DFT results

In5ScN6 (space group P31m, trigonal) (keeping the In5AlN6 lattice) was studied in r2SCAN meta-GGA, where its electron effective mass equals 0.17 m_e. NaIO2H2 (space group Cmcm, orthorhombic) (keeping the NaIO2F2 lattice) was studied in LAK, where its electron effective mass equals 0.68 m_e. HfZrSn2O8 (space group Pm, monoclinic) (keeping the HfZrTi2O8 lattice) was studied in DFT (PBE), where its electron effective mass equals 0.63 m_e. Within AM05, InAlN2 (space group P3m1, trigonal) ((0001)-plane biaxial strain: +1.5%, cell clamped out of plane) is found to have an electron effective mass of 0.13 m_e. YSc2In2N5 (space group R3m, rhombohedral) ((0001)-plane biaxial strain: +3%, cell clamped out of plane) was studied in WC, where its electron effective mass equals 0.57 m_e. Within r2SCAN meta-GGA, BiGaO3 (space group C2/m) is found to have an electron effective mass of 0.55 m_e. Pb2F2ClBr (space group P4mm, tetragonal) (uniaxially strained by +1.5% along [100]) was studied in r2SCAN meta-GGA, where its electron effective mass equals 0.45 m_e. AlGaN2 (space group P3m1, trigonal) was studied in DFT (PBE), where its electron effective mass equals 0.23 m_e. A sheet of SnSe2 (+1.5% biaxial strain in its plane) was studied in DFT (PBE), where its electron effective mass equals 0.34 m_e. Within DFT (PBEsol), HfZrO4 (space group Pc) (remark: doubtful) is found to have an electron effective mass of 1.76 m_e. PbBr2 (space group P42/mnm) (+1% biaxial strain in the (001) plane, other dimensions held) was studied in DFT (PBEsol), where its electron effective mass equals 0.31 m_e. W3MoTe8 (space group P-6m2, hexagonal) (+3% (0001) biaxial strain) was studied in DFT-LDA, where its electron effective mass equals 0.73 m_e. GeSnO3 (space group Amm2, orthorhombic) was studied in optB88-vdW, where its electron effective mass equals 0.39 m_e. Within DFT (PBEsol), YScTaNbO8 (space group P2, monoclinic) (uniaxially strained by -1.2% along [001]) is found to have an electron effective mass of 2.14 m_e. SnGe3S4 (space group Pm) was studied in DFT (PBE) (remark: doubtful), where its electron effective mass equals 0.25 m_e. Li2TaNbO6 (space group Fm-3m, cubic) (at 7.5 GPa) was studied in mBJ (remark: doubtful), where its electron effective mass equals 0.52 m_e. α-MgCl2 (space group R-3m) was studied in r2SCAN+D3(BJ)-ATM, where its electron effective mass equals 0.38 m_e. cubic HfO2 (space group Fm-3m) (at 9 GPa) was studied in WC, where its electron effective mass equals 0.75 m_e. Ta2NbVO10 (space group Pm, monoclinic) (-0.8% (001) biaxial strain) was studied in r2SCAN meta-GGA (remark: doubtful), where its electron effective mass equals 1.78 m_e. AlB5N6 (space group R3, rhombohedral) (at 2 GPa) was studied in DFT (PBEsol), where its electron effective mass equals 0.45 m_e. Within r2SCAN+rVV10, KMnCO3F (space group P-6m2, hexagonal) (remark: not the ground state) is found to have an electron effective mass of 0.50 m_e. Within DFT (PBEsol), an isolated sheet of ZrSSe (biaxially strained in plane by -1.6%) is found to have an electron effective mass of 0.34 m_e. H2SeO4 (space group P212121, orthorhombic) (uniaxially strained by +0.5% along [010]) was studied in rev-vdW-DF2, where its electron effective mass equals 0.64 m_e. Within DFT (PBEsol), SnSi2O6 (space group C2, monoclinic) (-2.25% (001) biaxial strain) is found to have an electron effective mass of 0.55 m_e. ZrSn3C4 (space group P-43m, cubic) was studied in DFT (PBEsol), where its electron effective mass equals 0.39 m_e. Within PW91, HfTiGe2O8 (space group Pm, monoclinic) (remark: doubtful) is found to have an electron effective mass of 4.99 m_e. Within r2SCAN meta-GGA, Y2GeSiO7 (space group Cm, monoclinic) (uniaxially strained by +3% along [001], zero transverse strain) is found to have an electron effective mass of 0.48 m_e. half-Heusler HfNiSi was studied in DFT (PBE), where its electron effective mass equals 0.63 m_e. Within SCAN, InGa3N4 (space group Pm) (+1% uniaxial strain along [010]) is found to have an electron effective mass of 0.13 m_e. Within WC, ZrGeO4 (space group P-4m2) is found to have an electron effective mass of 0.24 m_e. Within LDA+U, Pb2HfTiO6 (space group P4mm, tetragonal) (remark: doubtful) is found to have an electron effective mass of 0.81 m_e. SnGeSeTe (space group Pmc21, orthorhombic) was studied in DFT-LDA (remark: doubtful: the gap is so narrow that the bands may be inverted), where its electron effective mass equals 0.23 m_e.